PBEsol gives SbGaP2 [P-4m2, #115] a mean density of states in a window of roughly ±0.2 eV centred on EF of 0.462 states/eV per atom and an average vF of 5.234 10⁵ m/s.
PBEsol gives Na2BiVO6 [R3, #146] a hole eff. mass (directional harmonic avg.) of 3.808 m_0.
PET-MAD-S 1.6 (machine-learned potential) predicts that AuZn2 [I4/mmm, #139] (uniaxial ε_[110] = +2.25%, ε⊥ = 0) (remark: without LO-TO splitting) has a maximum zone-center phonon frequency (no LO-TO splitting) of 166 cm^-1.
PBEsol predicts that Pt5Rh3 [I4/mmm] (-0.5% biaxial strain in the (001) plane) has a mean density of states in a window of roughly ±0.2 eV centred on EF of 1.738 states/eV per atom, an E(ε) − E(0) of 0.868 meV atom⁻¹ and a half-trace of the in-plane stress tensor (compression negative) of -1.891 GPa.
PBEsol predicts that FePdNiPt [P4/mmm] (+2.4% biaxial strain in the (001) plane) has a strain perpendicular to the (001) plane of -3.141 %.
CHGNet 0.3.0 (machine-learned potential) gives altaite (PbTe) (+1.2% uniaxial deformation along [001]) a lowest Γ-point phonon frequency excluding acoustic modes (imaginary reported as negative) of 22.40 cm^-1.
r2SCAN predicts that LiBiWO6 [Imma, #74] has a formation energy of -1.65 eV per atom.
PBEsol gives a freestanding sheet of ZrPI (ε_biax = +2% in plane) a lowest Γ-point phonon frequency excluding acoustic modes (imaginary reported as negative) of 87.24 cm^-1.